crystal, system, theory, remark, core-level Xe 3d5/2 binding-energy shift (relative to Xe bonded to 2 F in gaseous XeF2) [eV]
"Si(110), with one H on each top Si atom", "Xe atom (no bond to the surface) of reacted XeF2 (split into Xe (with no bond to the surface) and 2 × F (on Si)), coverage 0.80 per nm²", HSE06 ΔSCF on r2SCAN+rVV10 geometries, not checked against measurements; other products may be lower, -4.79